Computed values

- Tl2Ge7S8 [P2_1/c]: vdW-DF3-opt2 calculated E_g (freestanding monolayer) 1.03 eV
- WMoTe4 [Pmmn]: r2SCAN+rVV10 calculated E_g (freestanding monolayer) 1.16 eV
- Rb2Li4O3 [I4/mmm]: optB86b-vdW calculated E_g (freestanding monolayer) 0.00 eV